HSE predicts that ZrScB4 (P6/mmm) has a density of electronic states g(E) within roughly 0.2 eV on either side of the Fermi level of 0.197 states/eV per atom. optB88-vdW gives MoP2 (Cmc2_1, orthorhombic) a density of electronic states g(E) within roughly 0.2 eV on either side of the Fermi level of 0.173 states/eV per atom. LDA+SOC gives CrB-type WB a density of electronic states g(E) within roughly 0.2 eV on either side of the Fermi level of 0.410 states/eV per atom and a Fermi-surface average of v_F of 6.225 10⁵ m/s. GGA-PBEsol gives MgTaBi (P4/nmm) (on the lattice of MgHfBi) a density of electronic states g(E) within roughly 0.2 eV on either side of the Fermi level of 0.796 states/eV per atom, a C11 of 66.10 GPa, a C12 of 87.36 GPa, a C13 of 27.48 GPa, a C33 of 68.05 GPa and a C44 of 10.33 GPa. OFR2 gives Hf2Ti2PdCu (Cmmm, orthorhombic) (-3.6% (001) biaxial strain) a density of electronic states g(E) within roughly 0.2 eV on either side of the Fermi level of 0.656 states/eV per atom. GGA-PBEsol predicts that MgYNi2 (P6_3/mmc, hexagonal) has a density of electronic states g(E) within roughly 0.2 eV on either side of the Fermi level of 0.551 states/eV per atom. LDA predicts that Ta6PtAl (Pm-3, cubic) (fixed V6PtAl cell) has a density of electronic states g(E) within roughly 0.2 eV on either side of the Fermi level of 1.103 states/eV per atom. HSE predicts that Ag9Cu (P4/m, tetragonal) has a density of electronic states g(E) within roughly 0.2 eV on either side of the Fermi level of 0.243 states/eV per atom. vdW-DF-cx gives Ni4Rh (I4/m, tetragonal) a density of electronic states g(E) within roughly 0.2 eV on either side of the Fermi level of 1.419 states/eV per atom, a spin polarisation near the Fermi level of -54.03 % and a largest local magnetic moment (spin contribution) of 0.725 Bohr magnetons. HSE gives MgLaIrGe2 (I-4m2, tetragonal) (uniaxial [001] strain of +3.6%, laterally clamped) a density of electronic states g(E) within roughly 0.2 eV on either side of the Fermi level of 0.323 states/eV per atom, an energy relative to the unstrained structure of 14.38 meV per atom and a σ_uniaxial (tensile > 0) of 6.231 GPa. GGA-PBEsol gives CN (P6_3mc, hexagonal) a density of electronic states g(E) within roughly 0.2 eV on either side of the Fermi level of 0.396 states/eV per atom, a Fermi-surface average of v_F of 5.723 10⁵ m/s and a structural energy difference relative to the Pnnm form of 1573 meV per atom. r²SCAN predicts that Heusler FeCo2Ge (-3% (110) biaxial strain) (remark: doubtful: the average over energy may be far from the value at the Fermi level itself, and can even change the other way) has a density of electronic states g(E) within roughly 0.2 eV on either side of the Fermi level of 0.199 states/eV per atom, a Fermi-surface average of v_F of 7.841 10⁵ m/s and a spin polarisation near the Fermi level of 45.62 %.